wurtzite AlN with In on 50% of the cation sites, stress-free, one quasi-random Al24In24N48 cell, uniform polarization reversal through the layered hexagonal structure
functional: r2SCAN
remark: not checked against measurements
polarisation switching barrier: 344.9 meV per formula unit
end-point energy difference of the switching path (final minus initial) at fixed dopant arrangement: 1.4 meV per formula unit
Ps along c (ΔP/2): 119.7 μC cm⁻²

acetic acid adsorbed on β-Si3N4(0001) with 6.0 OH and 6.0 NH per nm², coverage 0.67 per nm², intact
functional: r2SCAN+rVV10
remark: the surface is metastable, as it has a lower form
shortest hydrogen bond donated by surface O-H groups, H···O distance: 1.71 Å
largest Δr(C–O) upon adsorption: -0.030 Å
largest Δr(O–H) upon adsorption: 0.018 Å
maximum adsorption-induced C–C bond length change: -0.008 Å

bare C54-TiSi2(001) slab, reaction [CH3O]* + Ru(tmm)(CO)3 → [CH3O]Ru(tmm)(CO)2* + CO (Ru(tmm)(CO)3 = tricarbonyl(trimethylenemethane)ruthenium) at a full inhibitor layer of trimethoxy(propyl)silane (bound by Si(nPr)(OMe)3 → SiC5H13O2* + CH3O*; 1.3 per nm²), surface cell area 1.57 nm²
functional: r2SCAN+rVV10
remark: not checked against measurements; a higher saddle may lie on the way; a spectator ligand has slipped on or left its metal; an unconfirmed saddle; the slab has a lower form
energy of the transition state with respect to the separated reactants: 0.33 eV
activation barrier relative to the adsorbed state: 1.07 eV

lanthanum-doped wurtzite GaN (8.33% of cation sites), Ga44La4N48 SQS (one configuration), (0001) film strained biaxially by +1%, homogeneous +P to -P or reverse switching through the layered hexagonal structure
functional: r2SCAN+rVV10
remark: not checked against measurements
polarisation switching barrier: 470.7 meV per formula unit
end-point energy difference of the switching path (final minus initial) at fixed dopant arrangement: 1.3 meV per formula unit
Ps along c (ΔP/2): 122.5 μC cm⁻²

solid Rh(acac)(C2H4)2, crystal of discrete molecules packed in Pnma, primitive cell of 4 f.u.
functional: rev-vdW-DF2
remark: this method missed its lab check on differences between like compounds; probably too high, as the crystal has no thermal expansion or disorder
entropy change on sublimation at 298 K and 1 bar: 213 J/(mol K)

the reactant complex of the gas-phase ligand exchange Cu(dmap)2 + SiH2Cl2 → Cu(dmap)Cl + SiH2ClOCH(CH2N(CH3)2)(CH3), doublet; dmap: 1-dimethylamino-2-propoxide
functional: r2SCAN-D4//ωB97X-D3(BJ)
remark: not checked against measurements
enthalpy at 298 K with respect to the infinitely separated reactants: -58.9 kJ/mol

Cu (111), bare, reaction C6H6N* + NH3 → aniline + NH2* at a full inhibitor layer of aniline (bound by aniline → C6H6N* + ½ H2; 5.4 per nm²), supercell area 1.48 nm², p_gas = 10 Pa
functional: transition-state theory on r2SCAN+rVV10
remark: this method missed its lab check on layers' densities and losses; the reference surface relaxed to a lower form
activation energy of the reaction from the adsorbed state, from the local Arrhenius slope at 250 °C: 0.79 eV
log10 of the frequency factor for reaction of the adsorbed molecule in s⁻¹ at 250 °C: 14.3
log k (base 10, k in s⁻¹) for the surface reaction from the adsorbed state at 250 °C: 6.6
log10 kr (reverse reaction, kr in s⁻¹) at 250 °C: 4.1
kB T² d ln k_des/dT for the gaseous product at 250 °C: 0.57 eV
log10 of the pre-exponential factor for product desorption in s⁻¹ at 250 °C: 17.6

gaseous GaH2(NH2), name: amidodihydridogallium
functional: B2GP-PLYP-D3(BJ)//ωB97X-D3(BJ)
remark: not checked against measurements; the ion is at best metastable
electron affinity (adiabatic): -0.22 eV
vertical detachment energy of the anion: 0.53 eV